We ran rev-vdW-DF2 on PH* + * → H* + P* on Rh(100), with * a surface site (remark: this method missed its lab check; the saddle is mainly another motion than the bond's breaking) and found that its activation energy from the adsorbed reactant is 0.59 eV.
We ran LC-ωPBE-D3(BJ)/SMD//B3LYP-D4 on Si-O bond breaking by HF(aq) in SiO<sub>2</sub> modeled as a Si(OH)<sub>3</sub>-OSi(OH)<sub>3</sub> cluster (with 1 more explicit water and 1 M etchant, adduct-forming associative path) (remark: this method missed its lab check; in ωB97M-V/SMD it lies below a neighboring minimum, so is no barrier from that side) and found that its ΔG(isolated reactants → Si–O cleavage TS4) at 25 °C is 38.4 kJ/mol.
We ran RPBE//r²SCAN+rVV10 on the reaction O-H* + Mn(EtCp)2 → O-Mn(EtCp)* + EtCpH (first ligand exchange) on α-cristobalite SiO2(101) with 4.9 single silanols per nm² (1.63 nm² cell) (remark: r2SCAN+rVV10 missed its lab check on barriers; a higher saddle may lie on the way; a spin crossing wasn't calculated; the path ends above the lowest product, and the step's own rise may be far lower) and found that its maximum uphill energy along the full pathway through desorption, from any state to any later one is 1.43 eV.
We ran r²SCAN molecular dynamics on the recoil ejection of HfF from the surface of initially bare amorphous HfO2, then modified (O replaced by 2 F: 10.0 per nm²) (kick along the outward normal to the group HfF as a whole with ligands that it shared with its neighbours, which has 3 Hf-O, 2 Hf-F and 1 F-Hf bonds to the surface and whose Hf lies 3.39 Å below the highest atom, 1.19 nm² cell at 0 K) (remark: not checked against measurements; it probably comes clear as an ion, and the cost of making it neutral is counted; may be off, as the trajectory didn't conserve energy well; it probably has to squeeze past another atom; a learned potential made the glass; the threshold for a recoil of one of its atoms alone could be quite different) and found that its recoil ejection threshold for Hf leaving as HfF<sub>3</sub>O is 18.1 eV.
We ran r²SCAN+rVV10 on a single F adatom on the Au(100) surface and found that its nearest-neighbour distance to Au at the saddle point for the most facile hop is 2.22 angstrom, its Δz from the clean surface's topmost atom, at the saddle point of the hop with the lowest activation energy is 1.33 angstrom, its Bader charge at the transition state of the lowest-barrier hop is -0.67 e and its abs(m<sub>s</sub>) of the adatom from Hirshfeld partitioning, saddle point of the lowest-barrier hop is 0.00 μ_B.
When gaseous Zn(O2CH) (name: (formato)zinc) is calculated with binary-encounter-Bethe (BEB) theory on G0W0 levels//ωB97X-D3(BJ) (remark: not checked against measurements), the electron-impact TICS at 70 eV is 7.92 Å², the electron-impact TICS at 100 eV is 8.15 Å², the electron-impact TICS at 200 eV is 7.27 Å², the electron-impact TICS at 500 eV is 4.86 Å² and the electron-impact TICS at 1000 eV is 3.15 Å².
When Ge on Sb's site in GaAlSb2 (space group P-4m2) (an ordered alloy, in the growth that favours it most, with chemical potentials relative to the elements of 0 eV for Ge and -0.41 eV for Sb) is calculated with r²SCAN+rVV10 with HSE06 band edges + a hydrogenic model with r²SCAN's band mass (remark: not checked against measurements), the charge-state 0 formation energy (E<sub>F</sub> at the VB maximum) is 0.68 eV.
When an O atom (bonded to 3 In and 1 Ga; 3.56 Å from the defect) at interstitial H (charge +1; as a hydroxyl; nearest metals Ga at 2.5 Å, In at 2.6 Å, In at 2.7 Å, In at 2.8 Å and In at 2.8 Å) in a-InGaZnO (In:Ga:Zn = 3:2:1) is calculated with DFT (r2SCAN) (remark: such values missed their lab check; a learned potential made the glass), the ¹⁷O NMR quadrupolar coupling parameter C_Q is 3.05 MHz and the quadrupole asymmetry parameter η is 0.76.
When the reaction Zn(acac)* → Zn* + acac* on Pt(111) (acac: acetylacetonate) is calculated with rev-vdW-DF2 (remark: this method puts whole depositions too far uphill), the reaction energy at infinite separation of the adsorbed species is 0.77 eV.
We ran hybrid DFT (HSE06) on Ti substituting for Si next to H in an interstitial position in 4H-carborundum (4H polytype, charge 0, spin 1/2, on the quasi-cubic site of Si, about Cs symmetry, nucleus: Si with 4 C at 1.83 to 1.90 Å, 3.16 Å from the atom with the most spin, mean of 2 alike) (remark: this charge is never the stable one) and found that its spin density integrated over the atom's Voronoi cell is 0.004 electrons, its integrated s spin density inside the atomic PAW sphere is 0.001 electrons and its p-orbital spin population in the atom's PAW sphere is 0.002 electrons.
When an O vacancy in amorphous In-Ta oxide (In:Ta = 5:1) is calculated with DD-PBE0 (remark: a learned potential made the glass; not checked against measurements; single trapped electrons weren't searched, and may be lower in hybrids; at some sites another trap is over 1 eV lower), the standard deviation among sites of the +2/0 charge transition level, both charge states confined to one site is 0.36 eV.
When Te substituting for O in sapphire (aluminum(III) oxide) (total magnetization (μB): 0 for q = +4, 1 for q = +3) is calculated with HISS (remark: it has rearranged away from the named sites; one charge is never the lowest (negative U); an unsure charge correction; such values missed their lab check), the vertical emission energy for radiative capture of an electron by the defect in charge state +4 is 3.65 eV, the vertical photoionization energy for electron emission from charge state +3 is 7.05 eV, the vertical emission energy for radiative hole capture at charge state +3 is 2.40 eV and the vertical hole photoionization energy of the defect in charge state +4 is 5.80 eV.
We ran r²SCAN ΔSCF on r²SCAN+rVV10 geometries on a Si atom (bonded to 2 H and 2 N, and to 2 Cu of the surface) of intact adsorbed SiH2(NHtBu)2 on adsorbate-free Cu (111) facet (coverage 0.67 × 10¹⁴ cm⁻²) (remark: not checked against measurements) and found that its core-level Si 2p3/2 binding-energy shift (relative to Si bonded to 2 H and 2 N in gaseous SiH2(NHtBu)2, after adding the adsorbate-free surface's work function) is -0.54 eV, its initial-state part of the Si 2p3/2 shift (relative to Si bonded to 2 H and 2 N in gaseous SiH2(NHtBu)2, after adding the adsorbate-free surface's work function) is 2.33 eV and its final-state (screening) part of the Si 2p3/2 shift (relative to Si bonded to 2 H and 2 N in gaseous SiH2(NHtBu)2, after adding the adsorbate-free surface's work function) is -2.87 eV.
We ran HSE06 on r²SCAN geometries on an O atom (bonded to 2 In and 2 Zn; 2.85 Å from the defect) at interstitial H (charge +1; as a hydroxyl; nearest metals Ga at 2.4 Å, In at 2.6 Å, Zn at 2.7 Å, Ga at 2.9 Å and Zn at 3.4 Å) in amorphous InGaZnO<sub>4</sub> with a low mass density of 5.24 g cm⁻³ (remark: such values missed their lab check; a learned potential made the glass) and found that its ¹⁷O NMR quadrupolar coupling parameter C_Q is -1.99 MHz.
We ran transition-state theory on r²SCAN+rVV10 with PBEsol's prefactor on a single Mo adatom at a close-packed step on vicinal Ta(110) (remark: this method missed its lab check on barriers; the program warned about an electronic state; the slab's magnetism may be an artefact; the prefactor is assumed, and may be tenfold off) and found that its rate constant k(25 °C) per path for descent of the step by the exchange mechanism is 5.1e+06 s⁻¹, its rate constant k(100 °C) per path for descent of the step by the exchange mechanism is 7e+07 s⁻¹, its rate constant k(250 °C) per path for descent of the step by the exchange mechanism is 1.4e+09 s⁻¹ and its rate constant k(400 °C) per path for descent of the step by the exchange mechanism is 7.2e+09 s⁻¹.
When an N atom (in H5N2Si; bonded to 2 H and N) of the adsorbed product of the step N-SiH2Cl* + N2H4 → N-SiH2(NHNH2)* + HCl (earlier: SiH2Cl2 binds at N-H and loses Cl as HCl) on β-Si<sub>3</sub>N<sub>4</sub>(0001) slab terminated by 6.0 NH<sub>2</sub> and 6.0 NH per square nanometer of surface (coverage 0.67 × 10¹⁴ cm⁻²) is calculated with r²SCAN+rVV10 (remark: the product may have lower forms), the N–H bond length is 1.02 angstrom, the N-N bond distance is 1.44 angstrom and the height above the topmost non-hydrogen atom of the adsorbate-free surface is 2.4 angstrom.